Computed values

Formula	Symmetry	Case	Method	Remark	Maximum zone-center phonon frequency (no LO-TO splitting) [cm⁻¹]
Sr2CoO3	Immm, #71	with the lattice vectors of Ca2CoO3	DFT-r2SCAN	without LO-TO splitting	703
Cs2SnCl5Br	I4mm, #107	-	DFT-PBEsol	without LO-TO splitting	291